crystal & method & remark & amorphous limit of thermal conductivity (Cahill–Pohl) at 300 K [W/mK] & high-T Cahill-Watson-Pohl minimum thermal conductivity [W/mK] & v$_L$ [km/s] & transverse elastic wave velocity [km/s] \\
\hline
amorphous Al60Y26Si14 oxynitride with 32% N & r²SCAN+rVV10 & a learned potential made the glass & 1.3 & 1.6 & 7.12 & 3.85 \\
amorphous Si–Na–K–O (22.2 at.% Si, 15.6 at.% Na, 6.7 at.% K and 55.6 at.% O) & r²SCAN+rVV10 & a learned potential made the glass; the cells have voids & 0.85 & 0.93 & 4.70 & 2.74 \\
amorphous Nb78Ga15Si7 oxide & r²SCAN+rVV10 & a learned potential made the glass & 0.83 & 0.90 & 4.46 & 2.59 \\
amorphous GeSbSe (atomic ratio Ge:Sb:Se = 14:23:63) & r²SCAN+rVV10 & a learned potential made the glass; its conductivities tend to be high & 0.25 & 0.26 & 2.16 & 1.17 \\
amorphous In–Si–Sn–W–O (28.5 at.% In, 4.9 at.% Si, 2.2 at.% Sn, 1.9 at.% W and 62.5 at.% O) & r²SCAN+rVV10 & a learned potential made the glass & 0.88 & 0.97 & 4.87 & 2.45 \\
amorphous Sn39Ga22Zn22Al17 oxide & r²SCAN+rVV10 & a learned potential made the glass & 1.0 & 1.2 & 5.52 & 2.89 \\
amorphous In–Si–Mg–O (22.8 at.% In, 9.8 at.% Si, 6.7 at.% Mg and 60.6 at.% O) & r²SCAN+rVV10 & a learned potential made the glass & 0.99 & 1.1 & 5.37 & 2.81 \\
amorphous Al–O–N (45.2 at.% Al, 29.1 at.% O and 25.8 at.% N) & r²SCAN+rVV10 & a learned potential made the glass & 1.5 & 2.1 & 8.94 & 5.03 \\